Computed values

Crystal, Space group, System, Functional, Thermopower at 900 K for hole doping of 10²¹ cm⁻³ within the constant scattering time approximation [μV/K], Hole conductivity effective mass at p = 10²¹ cm⁻³ and 900 K [m_e], Complexity factor N_v*K* for p-type doping of 10²¹ carriers/cm³ at 900 K, "p-type PF_max (900 K, τ = 10 fs) [μW/(cm K²)]", Doping-optimized p-type power factor along the most favorable axis at 900 K for a 10 fs scattering time [μW/(cm K²)], Ratio of the maximum p-type power factor along the best axis to the worst-axis power factor at the same carrier concentration and 900 K
PbGeO3, R-3, "temperature: 900, bands: hse06, doping: 21", "Boltzmann transport at a constant relaxation time (r²SCAN's bands fitted to HSE06's, with spin-orbit coupling)", 141, 1.03, 2.4, 54.4, 70.0, 1.5
rock-salt lithium chloride, -, "temperature: 900, bands: hse06, doping: 21", "Boltzmann transport at a constant relaxation time (r²SCAN's bands fitted to HSE06's, with spin-orbit coupling)", 294, 2.07, 6.2, 117.4, 117.4, 1.0